Calculated properties

compound, case, functional, remark, "DW migration barrier, defect-free, same wall area [eV]"
Y_Hf–V_O complex at the 180° (100) domain wall in orthorhombic Pca2_1 Hf₀.₅Zr₀.₅O₂, "with the tetragonal pattern reversed and the polar layers in register, cations ordered in planes that alternate along c, charge +1, defect at (0, 0, 0) and (-0.25, -0.25, 0.25) of the non-polar parent's cell, 3-fold O site, one defect per 51 Å² of wall, wall moving with oxygen crossing the cation plane", LDA on r²SCAN+rVV10 geometries, not checked against measurements, 0.138
Sn substituting for Al at the 180° domain wall on (11-20) in wurtzite AlN, "armchair inversion domain boundary, defect charge state +1, one defect per 107 Å² of wall area, wall kept planar as it moves", LDA on r²SCAN+rVV10 geometries, not checked against measurements, 1.946
La_Hf–V_O complex at the 180° (010) domain wall in orthorhombic Pca2_1 Hf₀.₅Zr₀.₅O₂, "opposite sign of tetragonal distortion in the two domains, no polar-layer offset, local Pbca structure, cations layered along [001], defect of charge +1 at fractional coordinates (0, 0, 0) and (0.25, -0.25, 0.25) of the paraelectric parent, 3-coordinated oxygen site, wall area 53 Å² per defect, oxygen crosses the cation plane as the wall moves", LDA on r²SCAN+rVV10 geometries, not checked against measurements, 0.766
La-doped 180° (010) domain wall (La on the Hf site) in the polar orthorhombic Pca2_1 phase of HfO₂, "with the tetragonal pattern kept and the polar layers in register, at -1% biaxial strain across the polar axis, charge -1, defect at (0, 0, 0) of the non-polar parent's cell, one defect per 53 Å² of wall, wall moving with oxygen staying in its cation tetrahedron", LDA on r²SCAN+rVV10 geometries, not checked against measurements, 0.128
B substituting for Al at the 180° domain wall on (10-10) in wurtzite AlN, "zigzag inversion domain boundary IDB*, +4% biaxial strain in the basal plane, charge state 0, one defect per 94 Å² of wall area, wall kept planar as it moves", LDA on r²SCAN+rVV10 geometries, not checked against measurements, 1.817
O substituting for N at the 180° domain wall on (10-10) in wurtzite AlN, "IDB* zigzag inversion boundary, net charge +1 on the defect, defect density on the wall 1 per 93 Å², wall moving as a whole flat front", r²SCAN on r²SCAN+rVV10 geometries, not checked against measurements, 3.110
H⁺ bound to O at the 180° (010) domain wall in orthorhombic Pca2_1 HfO₂, "Pbca-like wall, tetragonal mode reversed, polar layers in registry, charge state +1, defect at (0.25, 0.25, 0.25) in the nonpolar parent cell, 4-fold coordinated O site, one defect per 53 Å² of wall, wall motion with O passing through the cation plane", PBEsol on r²SCAN+rVV10 geometries, not checked against measurements, 0.806
vacancy of Pb at the head-to-tail 90° domain wall on (101) in tetragonal PbTiO3, "defect at (0, 0, 0) in the nonpolar prototype cell, charge -2, areal density on the wall of 1 per 89 Å²", r²SCAN on r²SCAN+rVV10 geometries, not checked against measurements; a lower bound, 0.047
Sc_Al–V_N complex at the 180° (10-10) domain wall in wurtzite AlN, "zigzag inversion domain boundary (IDB*), charge state q = +1, defect at fractional coordinates (0.333, 0.667, 0) and (0.333, 0.667, 0.5) of the non-polar parent cell, one defect per 93 Å² of wall, planar wall motion", LDA on r²SCAN+rVV10 geometries, not checked against measurements, 2.976
Mg substituting for Ga at the 180° domain wall on (21-30) in wurtzite GaN, "kinked IDB*, kink spacing 2½ cells, migrating by kink motion, charge state -1, one defect per 87 Å² of wall", HSE06 on r²SCAN+rVV10 geometries, not checked against measurements, 1.137
Y in place of Hf paired with a vacancy of O at the 180° domain wall on (100) in polar orthorhombic (Pca21) HfO2, "with the tetragonal pattern reversed and the polar layers in register, charge +1, defect at (0, 0, 0) and (0.25, -0.25, 0.25) of the non-polar parent's cell, 3-fold O site, one defect per 51 Å² of wall, wall moving with oxygen crossing the cation plane", r²SCAN+rVV10, not checked against measurements, 0.097
a proton bound to O at the 180° domain wall on (100) in polar orthorhombic (Pca21) ZrO2, "with the tetragonal pattern reversed and the polar layers in register, charge +1, defect at (0.25, 0.25, 0.25) of the non-polar parent's cell, 4-fold O site, one defect per 51 Å² of wall, wall moving with oxygen crossing the cation plane", HSE06 on r²SCAN+rVV10 geometries, not checked against measurements, 0.079
Mg in place of Al paired with a vacancy of N at the 180° domain wall on (10-10) in wurtzite AlN, "the zigzag inversion boundary IDB*, charge +2, defect at (0.333, 0.667, 0) and (0.333, 0.667, -0.5) of the non-polar parent's cell, one defect per 93 Å² of wall, wall moving held flat", PBEsol on r²SCAN+rVV10 geometries, not checked against measurements, 2.868
Li substituting for Zn at the 180° domain wall on (21-30) in wurtzite ZnO, "kinked IDB*, kink spacing 2½ cells, migrating by kink motion, charge state -1, one defect per 89 Å² of wall", LDA on r²SCAN+rVV10 geometries, not checked against measurements, 0.524
Ti-doped 180° (100) domain wall (Ti on the Hf site) in the polar orthorhombic Pca2_1 phase of HfO₂, "same tetragonal distortion in both domains, no polar-layer offset, q = 0, defect at nonpolar parent coordinates (0, 0, 0), 51 Å² of DW per defect, DW motion without O leaving its cation tetrahedron", r²SCAN on r²SCAN+rVV10 geometries, not checked against measurements; depends on the cell's width, 0.321
Gd-doped 180° (010) domain wall (Gd on the Hf site) in the polar orthorhombic Pca2_1 phase of Hf₀.₅Zr₀.₅O₂, "with tetragonal displacements inverted across the wall and no slip of the polar layers, giving local Pbca order, alternating cation planes normal to c, charge state -1, defect occupying (0, 0, 0) in reduced coordinates of the nonpolar parent, 53 Å² of wall per defect, wall motion taking oxygen across the cation plane", LDA on r²SCAN+rVV10 geometries, not checked against measurements, 0.766
V_O at the 180° (010) DW in polar o-phase Hf₀.₅Zr₀.₅O₂ (Pca2_1), "X_2^- mode changes sign across the DW, polar layers unshifted (locally Pbca), [001] layered cation ordering, q = +1, O_4c site at (0.25, 0.25, 0.25) in the nonpolar reference cell, 1 defect/53 Å² of DW, DW motion by O shifts across the cation plane", HSE06 on r²SCAN+rVV10 geometries, not checked against measurements, 0.849
F-doped 180° (100) domain wall (F on the O site) in the polar orthorhombic Pca2_1 phase of Hf₀.₅Zr₀.₅O₂, "with the tetragonal pattern reversed and the polar layers in register, cations ordered in planes that alternate along c, charge +1, defect at (0.25, 0.75, 0.25) of the non-polar parent's cell, 3-fold O site, one defect per 51 Å² of wall, wall moving with oxygen crossing the cation plane", r²SCAN on r²SCAN+rVV10 geometries, not checked against measurements, 0.105
Al_Hf–V_O complex at the 180° (100) domain wall in orthorhombic Pca2_1 HfO₂, "tetragonal order retained and polar layers in registry across the DW, defect charge +1, sites (0, 0, 0) and (0.25, -0.25, 0.25) of the nonpolar reference cell, O site coordination 3, 1 pair/51 Å² of DW, DW propagation by intra-tetrahedral O displacement", LDA on r²SCAN+rVV10 geometries, not checked against measurements; depends on the cell's width, 0.316
Li-site Nb at the (11-20) 180° domain boundary in R3c LiTaO₃, "Y-wall, charge state +4, defect site (0.25, 0.25, 0.25) in rhombohedral coordinates of the non-polar reference structure, 81 Å² wall area per defect", r²SCAN+rVV10, not checked against measurements, 0.130
Al in place of Hf at the 180° domain wall on (110) in polar orthorhombic (Pca21) Hf0.5Zr0.5O2, "with the tetragonal pattern reversed and the polar layers in register, cations ordered in planes that alternate along c, charge -1, defect at (0.5, 0.5, 0) of the non-polar parent's cell, one defect per 74 Å² of wall, wall moving with oxygen crossing the cation plane", r²SCAN on r²SCAN+rVV10 geometries, not checked against measurements; depends on the cell's width, 0.262
Si_Hf–V_O complex at the 180° (010) domain wall in orthorhombic Pca2_1 HfO₂, "tetragonal distortion in antiphase across a Pbca-like boundary, polar layers not offset, net charge 0, pair at nonpolar parent coordinates (0, 0, 0) and (0.25, -0.25, -0.25), O site of coordination number 3, 53 Å² of boundary per pair, boundary motion with O traversing the cation plane", r²SCAN+rVV10, not checked against measurements, 0.826
La in place of Zr at the 180° domain wall on (100) in polar orthorhombic (Pca21) ZrO2, "with the tetragonal pattern kept and the polar layers in register, charge -1, defect at (0, 0, 0) of the non-polar parent's cell, one defect per 51 Å² of wall, wall moving with oxygen staying in its cation tetrahedron", r²SCAN+rVV10, not checked against measurements; depends on the cell's width, 0.171
protonic defect (H⁺ bound to N) at the 180° domain wall parallel to (10-10) in wurtzite AlN, "IDB* zigzag inversion boundary, net charge +1 on the defect, defect density on the wall 1 per 93 Å², wall moving as a whole flat front", LDA on r²SCAN+rVV10 geometries, not checked against measurements, 2.976